First-principles data

- (11$\bar{2}$0)-oriented ordered Mg$_{0.5}$Zn$_{0.5}$Te surface in P3m1, #156, 8.9-Å-thick slab: HSE06@PBE calculated E$_{gap}$ 2.97 eV
- HfSiO4 in F-43m, (110) surface, 8.7 Å film: PBE0@PBE calculated E$_{gap}$ 3.23 eV [lab value: bulk HfSiO4 (amorphous): band gap 6.0 eV]